DFT results

With a collision-limit estimate on PBE0-D3(BJ), we obtain for the gas-phase reaction ZnH(OiPr) → Zn(OiPr) + H (remark: not checked against measurements) a maximum possible log10 k∞ at 200 °C, k∞ in s⁻¹ of -19.2, a maximum possible log10 k∞ at 300 °C, k∞ in s⁻¹ of -13.0 and a maximum possible log10 k∞ at 400 °C, k∞ in s⁻¹ of -8.6.
Calculations on the gas-phase dissociative electron attachment e⁻ + SnMe2I2 → SnMe2I⁻ + I with ωB97M-V//ωB97X-D3(BJ) (remark: not checked against measurements) yield an E$_{th}$ (thermochemical, 0 K) of 0.28 eV.
With a collision-limit estimate on r2SCAN-D4//PBE0-D3(BJ), we obtain for the gas-phase reaction AlMe(OH)2 → Al(OH)2 + Me (remark: not checked against measurements) a maximum possible log10 k∞ at 200 °C, k∞ in s⁻¹ of -18.1, a maximum possible log10 k∞ at 300 °C, k∞ in s⁻¹ of -11.9 and a maximum possible log10 k∞ at 400 °C, k∞ in s⁻¹ of -7.5.
Calculations on a free-standing (100) film of 8 cation layers cut from tetragonal (P42/nmc) ZrO2 (indexed on a 3.6 × 3.6 × 5.2 Å cell, with 3 HF taken up on each face per 37 Å² cell) with r2SCAN+rVV10 (remark: not checked against measurements; it may have no barrier to the lower form; sensitive to the arrangement of H; only metastable) yield a mean bond length in cation plane 7 from the higher-E$_{vac}$ surface of 2.132 Å and a mean bond length in cation plane 8 from the higher-E$_{vac}$ surface of 2.097 Å.
With r2SCAN+rVV10, we obtain for the reaction Si-O + NH3 → Si-NH2 + H-O of one molecule with one Si-O bond in OSG network (SiCOH) of composition Si$_{22}$C$_{22}$O$_{33}$H$_{66}$ with as many CH3 groups as silicon atoms (representative site, bond length 1.63 Å, first shell of attacked Si: 3 O + 1 C, first shell of leaving O: 2 Si at 133° to the bond, transition-state value) (remark: the glass is a bond-switching model) an imaginary vibrational frequency with the remaining glass atoms frozen of 152 cm-1, a separation between the Si under attack and the departing O of 2.38 Å, a d(Si–N) between the attacked atom and the N from the molecule of 1.85 Å, a r(N_mol···H_transferred) of 1.07 Å and a separation between the departing oxygen and the hydrogen being transferred of 1.61 Å.
Calculations on gaseous MnF3 (name: manganese trifluoride) with binary-encounter-Bethe (BEB) theory on Hartree-Fock orbitals with an ωB97M-V threshold (remark: not checked against measurements; its ionization threshold is unsure; Hartree-Fock's electronic state may differ from DFT's) yield a maximum total ionisation cross section by electron impact of 5.59 Å² and an E(σ$_{max}$) for electron-impact ionization of 128 eV.
With ωB97M(2)//PBE0-D3(BJ), we obtain for the gas-phase reaction IrCp(vtms)(CO) → IrCp(vtms) + CO (vtms: vinyltrimethylsilane) (remark: not checked against measurements) an enthalpy of bond dissociation at 298 K of 210.3 kJ mol⁻¹.
With scalar-relativistic MP2, we obtain for an isolated As⁰–Tc⁰ atom pair (energies in the center-of-mass system, collision at zero impact parameter, lowest state found) (remark: not checked against measurements) a minimum internuclear distance at a collision energy of 1 eV of 1.759 Å, a minimum internuclear distance at a collision energy of 3 eV of 1.690 Å, a minimum internuclear distance at a collision energy of 10 eV of 1.545 Å, a minimum internuclear distance at a collision energy of 30 eV of 1.355 Å, a minimum internuclear distance at a collision energy of 300 eV of 0.861 Å and a minimum internuclear distance at a collision energy of 1000 eV of 0.623 Å.
With HSE06 hybrid DFT, we obtain for Cl on a lattice site in diamond cubic elemental silicon (μ$_{tot}$(q = +2) = 1 μB, μ$_{tot}$(q = +1) = 0 μB) (remark: the spin is unsure; may be a broken-symmetry spin state) a double donor level (+2/+1) above E$_{v}$ of 0.17 eV and a double donor level (+2/+1) below E$_{c}$ of 0.97 eV.
Calculations on one oxygen atom incorporated on the aluminum sublattice of CoAl at 2.1 Å below the Al/Co-terminated (110) face (relaxed O position: off-site) with r2SCAN+rVV10 on rescaled rev-vdW-DF2 geometries (remark: the same calculation in rev-vdW-DF2 missed its lab check on pure metals; the slab may have a lower magnetic state) yield a substitutional formation energy E$_{f}$ (μ_O from gaseous H$_{2}$O minus H$_{2}$, μ_Al from bulk solid Al) of 3.92 eV and an energy change on moving the impurity to this site from an equivalent site 4.1 Å below the surface of -0.82 eV.
With scalar-relativistic CCSD(T), we obtain for an isolated Mn⁰–Os⁰ atom pair (state: lowest found, energy reference: free atoms) (remark: not checked against measurements; lacks spin-orbit coupling, which matters here) an interaction energy ΔE$_{int}$ at 1 Å of 133.8 eV, an interaction energy ΔE$_{int}$ at 1.1 Å of 79.02 eV, an interaction energy ΔE$_{int}$ at 1.2 Å of 45.97 eV, an interaction energy ΔE$_{int}$ at 1.3 Å of 26.23 eV, an interaction energy ΔE$_{int}$ at 1.4 Å of 14.67 eV and an interaction energy ΔE$_{int}$ at 1.8 Å of 1.166 eV.
With DFT (PBEsol), we obtain for adsorbed atomic H on the (111) surface of Cu (Fm-3m) (unreconstructed, with the A step (close-packed, with a square microfacet), on the vicinal (557) surface with terraces 12.4 Å wide, one H per 7.6 Å of step, with H at the step, in an hcp hollow, bonded to 2 Cu of the step's edge and 1 Cu of the terrace) (remark: not checked against measurements) a relative energy ΔE with respect to the most favorable terrace site of -0.07 eV.
Calculations on the reaction O-H* + Hf(NMe2)4 → O-Hf(NMe2)3* + HNMe2 (Hf(NMe2)4 = tetrakis(dimethylamido)hafnium) at a full inhibitor layer of butylphosphonic acid (bound by BuPO3H2 + OH* → PC4H10O3* + H2O; 3.3 per nm²), less one molecule per cell, on a-HfO$_{2}$ (6.7 OH/nm²) (1.19 nm² periodic slab, gas held at 10 Pa) with transition-state theory on rev-vdW-DF2//r2SCAN+rVV10 (remark: not checked against measurements; one patch of a glass that a learned potential made; with estimated vibrations) yield an Arrhenius activation energy of the surface reaction starting from the adsorbed state at 250 °C of 0.22 eV, a common logarithm of the forward reaction rate coefficient (per second, from the adsorbed state) at 250 °C of 6.5 and a log10 of the reactive uptake coefficient at 250 °C of -4.3.
With PBE0-D3(BJ)//ωB97X-D3(BJ), we obtain for gaseous Ru(NH2)⁺ (quintet, cation of: amidoruthenium) (remark: the singlet is spin-contaminated, so the true gap may differ much) an E(singlet) − E(quintet) of 0.54 eV.
With r2SCAN meta-GGA, we obtain for Be on a lattice site in diamond (carbon) (μ$_{tot}$(q = 0) = 2 μB, μ$_{tot}$(q = -1) = 1 μB) (remark: the spin is unsure; this method missed its lab check) an acceptor level (0/-1) above E$_{v}$ of 0.73 eV and an acceptor level (0/-1) below E$_{c}$ of 3.63 eV.
Calculations on an O atom (bonded to 2 In and 2 Zn; 2.46 Å from the defect) at an O vacancy holding two H (charge 0; as two H on metals; the missing O was bonded to 2 In and 1 Zn; nearest metals In at 2.0 Å, In at 2.1 Å, Zn at 2.2 Å, Ga at 2.9 Å and Zn at 3.3 Å) in amorphous InGaZnO4 (cooled at 3 K/ps) with r2SCAN meta-GGA (remark: such values missed their lab check; a learned potential made the glass) yield a C_Q(¹⁷O) of -4.08 MHz and a η$_{Q}$ of 0.73.
Calculations on the P21/c monoclinic phase of ZrO$_{2}$ with Gd dopants at 6.25% of cation sites and charge-neutralizing O vacancies at 1.56% of sites (in-plane cell vectors of the polar phase's (001) plane scaled by -2% biaxial strain, own orientation of lowest energy, one special quasi-random Zr$_{30}$Gd$_{2}$O$_{63}$ cell) with DFT (PBEsol) (remark: not checked against measurements; 4f levels left out) yield a theoretical bandgap energy (counting any defect levels) of 3.68 eV.
Calculations on gaseous GaClI⁺ (cation of: chloroiodogallium) with ωB97M-V//ωB97X-D3(BJ) yield a ground-state multiplicity of 1.
With LC-ωPBE-D3(BJ)/SMD//B3LYP-D4, we obtain for the aqueous cleavage of the Si-F bond of Si(OSiH3)2(OH)-F (a cluster model of fluorinated SiO2) by water (in neat water with 3 additional explicit waters, associative route) (remark: this method missed its lab check) a relative Gibbs energy of the pre-reactive complex (25 °C, separated reactants as zero) of 12.4 kJ mol⁻¹, a first transition-state free energy referenced to the reactants at infinite separation (silicon–oxygen bond formation, 25 °C) of 44.9 kJ mol⁻¹, a relative free energy ΔG of the adduct IM1 at 25 °C (separated reactants taken as zero) of 32.0 kJ mol⁻¹, a free energy at 25 °C of the second activated complex (3 hydrogen transfers) relative to the sum of the individual reactant free energies of 54.9 kJ mol⁻¹, a G$_{rel}$ of intermediate 2 (adduct, 25 °C, reference: reactants at infinite separation) of 52.1 kJ mol⁻¹ and a free energy of TS3 with respect to the isolated reactants at 25 °C for Si–F bond cleavage with 2 hydrogen transfers of 62.4 kJ mol⁻¹.
With r2SCAN+rVV10, we obtain for the reaction MoCl5 → MoCl4* + Cl* at a full inhibitor layer of acetic acid (bound by AcOH + OH* → C2H3O2* + H2O; 3.8 per nm²), less one molecule per cell, on disordered RuO$_{2}$/Ru(0001) with 3.8 OH nm⁻², a stand-in for ruthenium's native oxide (1.57 nm² periodic slab model) (remark: not checked against measurements; one patch of a glass that a learned potential made; the reference layer relaxed to a lower form) a transition-state energy relative to the separated reactants of -1.71 eV, a ΔE‡ (from the adsorbed state) of 0.27 eV, a ΔE‡ shift of the TS level by the inhibitor (inhibited − uninhibited, best site on each) of 0.54 eV and a ΔE, separated reactants → adsorbed products of -2.03 eV.
With r2SCAN-D4//PBE0-D3(BJ), we obtain for the gas-phase reaction Ge(NMe2)4 + HF → GeF(NMe2)3 + HNMe2 (remark: not checked against measurements; the reactants first form a complex; the barrier from the reactants' complex may be much higher) an enthalpy of activation at 298 K (one step, relative to separated reactants) of -14.4 kJ mol⁻¹.
Calculations on substitutional Br at the Si site 5.4 Å below the Sc-terminated ScSi(010) surface (axes c < a < b) with rev-vdW-DF2 (remark: this method missed its lab check on pure metals) yield an incorporation energy of Br in place of Si (Br supplied by gaseous HBr minus ½ H$_{2}$, displaced atom going to crystalline Si) of 1.29 eV.
Calculations on an adsorbed Cl monomer on the clean (001) surface of beta-Mo$_{2}$N with r2SCAN+rVV10 (remark: not checked against measurements; the slab's magnetism may be an artefact) yield a ΔE$_{ads}$ from the free atom (negative = exothermic) of -4.313 eV.
With RPBE//PBE0-D3(BJ), we obtain for the gas-phase reaction AlBrI2 → AlBrI + I (remark: not checked against measurements) a reaction enthalpy at 298 K of 281.6 kJ mol⁻¹.